First-principles data

According to PBE0-D3(BJ)//ωB97X-D3(BJ), gaseous MnCl(CO) (name: carbonylchloromanganese) (remark: not checked against measurements; the ion may have a lower form) has an adiabatic electron affinity of 1.22 eV and an anion vertical detachment energy of 1.53 eV.

At the PBEsol ΔSCF on r2SCAN+rVV10 geometries level, an O atom (in CH3O3S; bonded to S; accepting an H bond from O) of reacted MeSO3H (split into CH3O3S (on Mo) and H (on O)) on Mo(110), with half a layer of O in threefold hollows (2×1) (coverage 0.89 per nm²) (remark: not checked against measurements; other products may be lower) shows a core-level O 1s binding-energy shift (relative to O bonded to S in gaseous MeSO3H, after adding the adsorbate-free surface's work function) of -0.91 eV.

At the transition-state theory on rev-vdW-DF2//r2SCAN+rVV10 level, the reaction Si-H* + HfCp2Cl2 → Si-Cl* + HfH(C5H5)2Cl (HfCp2Cl2 = dichlorobis(cyclopentadienyl)hafnium) on Si(100)-(2×1) with two H per dimer, one on each dimer atom (1.18 nm² cell, gas at 10 Pa) (remark: this method missed its lab check on sticking probabilities) shows a Arrhenius activation energy of the reaction from the adsorbed state (250 °C) of 1.24 eV, a log10 of the rate constant of the reaction from the adsorbed state in s⁻¹ (250 °C) of 0.2, a log10 of the reverse rate constant in s⁻¹ (250 °C) of 7.3 and a log10 of the reaction probability per collision (250 °C) of -13.2.

According to rev-vdW-DF2//r2SCAN+rVV10, the reaction [C6H6N]* + Zr(NMe2)4 → NMe2* + [C6H6N]Zr(NMe2)3 (Zr(NMe2)4 = tetrakis(dimethylamido)zirconium) at a full inhibitor layer of aniline (bound by aniline → C6H6N* + ½ H2; 4.5 per nm²) on pristine TiN(100) (1.78 nm² cell) (remark: not checked against measurements; from a constrained structure, not a true saddle) has a transition-state energy (relative to the separated reactants) of 3.85 eV.

At the ωB97M-V/C-PCM//B3LYP-D4 level, the aqueous Ge–O bond-breaking reaction between H2O and Ge(OH)2F-OSiH3 (a molecular model of the oxide of SiGe) (3 further explicit waters, in pure water, associative path) (remark: this method missed its lab check) shows a Gibbs energy of the product complex relative to the separated reactants (25 °C) of 19.4 kJ/mol.

According to HSE06-D3(BJ)//r2SCAN+rVV10, the reaction [C2H3O2]* + TiCl4 → Cl* + [C2H3O2]TiCl3 at a full inhibitor layer of acetic acid (bound by AcOH + NH2* → C2H3O2* + NH3; 4.3 per nm²) on amorphous Si3N4 with 4.3×10¹⁴ cm⁻² NH2 and 4.3×10¹⁴ cm⁻² NH (1.16 nm² cell) (remark: not checked against measurements; its edge-sharing tetrahedra may be unusually reactive; one patch of a glass that a learned potential made; the slab has a lower form) has a transition-state energy (relative to the separated reactants) of 0.58 eV, an activation barrier (from the adsorbed state) of 1.74 eV and a reaction energy (from the separated reactants to the separated products) of 0.35 eV.

According to r2SCAN, an O vacancy occupied by a single H atom in amorphous In-Ga-Zn-O (In:Ga:Zn = 3:2:1) (charge +1, with H bonded to Ga at 1.66 Å, Zn at 1.96 Å, In at 2.43 Å, and 2.54 Å from the nearest O) (remark: a learned potential made the glass; this method's wavenumbers just missed their lab check) has a highest harmonic wavenumber of H of 1511 cm-1 and a Bader charge of H of -0.49 e.

According to transition-state theory on r2SCAN+rVV10, the reaction HfCp2Cl2 → Hf(C5H5)2Cl* + Cl* (HfCp2Cl2 = dichlorobis(cyclopentadienyl)hafnium) on amorphous Ta2O5 with 4.7 OH/nm² (1.27 nm² cell, gas at 10 Pa) (remark: this method missed its lab check on sticking probabilities; one patch of a glass that a learned potential made; the slab has a lower form) has a log10 of the prefactor of the reaction from the adsorbed state in s⁻¹ (250 °C) of 11.8 and a log10 of the rate constant of the reaction from the adsorbed state in s⁻¹ (250 °C) of 7.0.

At the PBE0-D3(BJ) on r2SCAN+rVV10 geometries level, one HF molecule in amorphous SiCN:H with a hydrogen content of 21 at.% (simulation cell Si46N32C26H28) (remark: not checked against measurements; the glass is a bond-switching model; for the intact gas, which may also react with the glass; may be too low, as a cell with no path isn't counted; in some cells the gas reacts beyond the saddle, or one of the path's saddles is unconfirmed, so the barrier may be too low) shows a barrier to permeation (highest point of the easiest path through the glass, relative to the free gas, median over 3 cells) of 0.39 eV and a barrier to diffusion (highest point of the easiest path through the glass, relative to the lowest site, median over 3 cells) of 1.10 eV.

At the transition-state theory on rev-vdW-DF2//r2SCAN+rVV10 level, the reaction Mo(C6H6)2 → Mo(C6H6)* + C6H6* at a full inhibitor layer of acetic acid (bound by AcOH → C2H3O2* + ½ H2; 7.4 per nm²) on bare W(110) (1.48 nm² cell, gas at 10 Pa) (remark: not checked against measurements; a surface atom is drawn up, over an unknown barrier; from a constrained structure, not a true saddle; includes a rearrangement of the surface; its electronic state is in doubt; the inhibitors move aside, over an unknown barrier; with estimated vibrations) shows a log10 of the rate constant of the reaction from the adsorbed state in s⁻¹ (250 °C) of -79.1.

According to B2GP-PLYP-D3(BJ)//ωB97X-D3(BJ), the gas-phase dissociative ionization e⁻ + NO2 → NO + O⁺ + 2 e⁻ (remark: not checked against measurements) has a thermochemical threshold energy at 0 K of 16.75 eV.

At the CCSD(T)//ωB97X-D3(BJ) level, dissociative ionization of gaseous SiO(OH)2 to SiO(OH)⁺ + OH + 2e⁻ by electron impact (remark: not checked against measurements) shows a thermochemical threshold energy at 0 K of 14.52 eV.

According to r2SCAN+rVV10, a free-standing Hf0.5Zr0.5O2 slab (parent phase: monoclinic P21/c, orientation: (-101), cation layers: 8) (Hf and Zr in alternate planes, with 1 × (3 O replaced by 2 N) on each face per 35 Å² cell) (remark: not checked against measurements) has a spacing between cation layers 1 and 2 (counted from the surface, mean of both faces) of 1.609 Å, a spacing between cation layers 2 and 3 (counted from the surface, mean of both faces) of 1.915 Å, a spacing between cation layers 3 and 4 (counted from the surface, mean of both faces) of 2.066 Å and a spacing between cation layers 4 and 5 (counted from the surface, mean of both faces) of 1.965 Å.

At the PBEsol on rescaled r2SCAN geometries level, iridium (#225) (remark: not checked against measurements) shows a bulk ballistic conductance per area at 300 K (along [1-21]) of 2.02 ×10¹⁵ S/m².

According to r2SCAN+rVV10, TaI5 adsorbed on α-cristobalite SiO2(101) with 4.9 single silanols per nm² (coverage 0.61 per nm², intact) has a shortest bond from adsorbate Ta to surface O of 2.30 Å, a shortest hydrogen bond (O-H···I, from the surface's H to the acceptor) of 2.62 Å and a largest change in I-Ta bond length on adsorption of 0.124 Å.

At the rev-vdW-DF2 level, the reaction Ru(acac)2(CO)* → Ru(acac)2* + CO* on Ru(0001) (acac: acetylacetonate) shows a Ru-C distance in the transition state (breaking bond) of 3.16 Å, a magnitude of the transition state's imaginary frequency (rigid slab) of 104 cm-1, a net Bader charge on the adsorbate in the transition state of -1.20 e and a zero-point correction to the forward barrier of -0.01 eV.

According to PBEsol ΔSCF on r2SCAN+rVV10 geometries, a surface Al atom (bonded to 3 O, and to C of the adsorbate; 0.4 Å above the adsorbate-free surface's top heavy atom) beside intact adsorbed GaMe3 on bare (0001) surface of α-Al2O3 (coverage 0.73 per nm²) (remark: its lab check passed, but had no case like this; at best metastable, as a reacted form is lower) has a core-level Al 2p3/2 binding-energy shift (relative to the substrate's own line) of 0.06 eV.

According to r2SCAN, monoclinic Hf0.5Zr0.5O2 (P21/c) containing V substituents at 12.5% of cation sites, with charge neutrality kept by cation vacancies at 3.12% of cation sites (stress-free, one quasi-random Zr14Hf13V4O64 cell) (remark: not checked against measurements) has an energy relative to the polar Pca21 phase of -59.8 meV per formula unit.

At the rev-vdW-DF2 level, the reaction Al(C2H5)(Cp)* → Al(C2H5)* + (Cp)* on Al/Rh-terminated RhAl(110) (remark: this method missed its lab check) shows an activation barrier from the adsorbed reactant of 0.27 eV.

At the r2SCAN level, polar orthorhombic (Pca21) HfO2 with Zr on 25% of the cation sites, with the dopants filling adjacent cation planes in turn, normal to the polar phase's b axis (stress-free, Hf24Zr8O64 cell, lowest unconstrained path found for polarization reversal in 32 formula units) (remark: not checked against measurements) shows a switching barrier of 66.2 meV per formula unit.

At the RPBE + transition-state theory with a kT/h prefactor level, a threefold-coordinated N with a dangling bond (bonded to three Ga) near SiO2/GaN interfaces on polar GaN faces (1.0 Å into the GaN from interface 2, the N face, (000-1), of GaN against SiO2, total charge 0, reaction: among the atoms of N-H + H′2, a step that breaks H-H and forms N-H and Si-H) (remark: one path at one site in one model; a more direct path may be much lower; not checked against measurements) shows a log10 of the zero-point-corrected forward rate per second (at 125 °C) of 1.6, a log10 of the zero-point-corrected forward rate per second (at 400 °C) of 6.5, a log10 of the zero-point-corrected reverse rate per second (at 125 °C) of 6.2 and a log10 of the zero-point-corrected reverse rate per second (at 400 °C) of 9.2.

At the harmonic transition-state theory on RPBE//rev-vdW-DF2 level, *SiF3N(CH3)2 → *N(CH3)2 + *SiF3 on the Si-terminated (112) facet of tetragonal-phase WSi2 shows a log10 of the backward rate constant in s⁻¹ (300 °C, per site at unit coverages) of -5.9 and a log10 of the reaction probability per collision from the gas (300 °C) of -15.2.

At the B2GP-PLYP-D3(BJ)//ωB97X-D3(BJ) level, gaseous W(CO)(PH3) (name: carbonyl(phosphine)tungsten) (remark: not checked against measurements) shows a vertical ionization energy of 6.80 eV, an adiabatic ionization energy of 6.47 eV, a vertical electron affinity of 1.19 eV, an adiabatic electron affinity of 1.27 eV and an anion vertical detachment energy of 1.32 eV.

At the r2SCAN-D4//PBE0-D3(BJ) level, the gas-phase reaction WF6 + H2 → WHF5 + HF (remark: not checked against measurements) shows an activation enthalpy at 298 K (one step, from separated reactants) of 177.2 kJ/mol.

According to PBE0-D3(BJ)//ωB97X-D3(BJ), gaseous NbF4(NCO) (name: tetrafluoro(isocyanato)niobium) (remark: not checked against measurements) has a vertical ionization energy of 12.17 eV, an adiabatic ionization energy of 10.75 eV, a vertical electron affinity of 1.63 eV, an adiabatic electron affinity of 2.28 eV and an anion vertical detachment energy of 2.94 eV.

According to r2SCAN on HSE06 geometries, a vacancy on the Ga sublattice in beta-gallia (charge +1, spin 1, on the Ga site with 4 O at a mean 1.84 Å, about C1 symmetry, nucleus: O with 1 O at 1.31 Å and 1 Ga at 1.99 Å, 5.6 Å from the atom with the most spin) (remark: a lower, rearranged state exists; the state is in doubt; in a test radical the isotropic part was over 25% off the all-electron value) has an isotropic ¹⁷O hyperfine coupling a of -28.4 MHz and an axial ¹⁷O hyperfine coupling b (A∥ = a + 2b) of -34.4 MHz.

At the scalar-relativistic CCSD(T) level, a free pair of neutral beryllium and copper atoms (lowest electronic state found, relative to the separate atoms) (remark: not checked against measurements) shows an interaction energy (0.1 Å apart) of 8266.1 eV, an interaction energy (0.125 Å apart) of 5764.4 eV, an interaction energy (0.15 Å apart) of 4200.4 eV, an interaction energy (0.2 Å apart) of 2401.8 eV, an interaction energy (0.25 Å apart) of 1471.3 eV and an interaction energy (0.3 Å apart) of 956.1 eV.

At the PBEsol on r2SCAN+rVV10 geometries level, an Y_Hf + V_O complex at the (010)-plane 180° domain wall in Pca2₁ orthorhombic HfO2 (with the tetragonal pattern reversed and the polar layers in register, which is locally Pbca, charge +1, defect at (0, 0, 0) and (0.25, -0.25, -0.25) of the non-polar parent's cell, 3-fold O site, one defect per 53 Å² of wall, wall moving with oxygen crossing the cation plane) (remark: not checked against measurements; the defect partly reverses its neighbours; the defect changes its form as the wall passes; a layer can be half reversed, so the wall's places are only nominal; a lower path may be missing; uncorrected for its images' field, which can attract the wall) shows a barrier for the wall to step through the defect (easier direction) of 1.012 eV, a barrier for the wall to step through the defect (harder direction) of 1.231 eV, a highest overall climb for the wall to pass the defect (easier direction) of 1.257 eV and a highest overall climb for the wall to pass the defect (harder direction) of 1.324 eV.

According to r2SCAN+rVV10, a shorted capacitor of tetragonal (P4mm) PbTiO3 (001) between IrO2-ended SrIrO3(001) electrodes (17 cation planes thick, ending in PbO, cubic perovskite SrIrO3 strained to fit the film, abrupt single-domain model, planes counted from the interface that the polarization points away from) (remark: not checked against measurements) has a mean cation Bader charge in cation plane 1 of 1.44 e, a mean cation Bader charge in cation plane 2 of 2.30 e, a mean cation Bader charge in cation plane 3 of 1.43 e, a mean cation Bader charge in cation plane 4 of 2.30 e, a mean cation Bader charge in cation plane 5 of 1.43 e and a mean cation Bader charge in cation plane 6 of 2.30 e.

At the r2SCAN + transition-state theory with r2SCAN vibrations level, hafnium disilicide (#63) (0.2 at.% excess Si) (remark: this method missed its lab check on diffusion in compounds; a lower path may exist) shows a Arrhenius activation energy at 300 °C of the net-transport (not tracer) diffusivity of Si (along c) of 1.30 eV, a log10 of the net-transport (not tracer) diffusivity of Si in cm²/s at 100 °C (along c) of -19.8, a log10 of the net-transport (not tracer) diffusivity of Si in cm²/s at 300 °C (along c) of -13.7, a log10 of the net-transport (not tracer) diffusivity of Si in cm²/s at 400 °C (along c) of -12.0, a prefactor of the net-transport (not tracer) diffusivity of Si (along c) of 0.006 cm²/s and an activation volume of the net-transport (not tracer) diffusivity of Si (along c) of 1.07 atomic volumes.

At the LC-ωPBE-D3(BJ)/SMD//B3LYP-D4 with no outer waters and a literature proton hydration energy level, the aqueous-phase conversion of [GeCl3(OH)2]⁻ to [GeCl3(OH)3]²⁻ that consumes H2O and liberates H⁺ (remark: the same calculation in ωB97M-V/SMD missed its lab check; the method's mean absolute error on like measurements is 4.1 log units) shows a pKa at 25 °C of 15.6.

At the r2SCAN level, an In atom (bonded to 5 O at 2.08 to 2.31 Å) in amorphous mixed oxide of indium, gallium and zinc in the atomic proportions 5:1:6 (defect-free, quenched sample 4) (remark: such values missed their lab check, which had only other elements; a learned potential made the glass; the sign means little, as η is near 1) shows a quadrupole coupling C_Q of ¹¹⁵In of -251 MHz and a field-gradient asymmetry η of 0.92.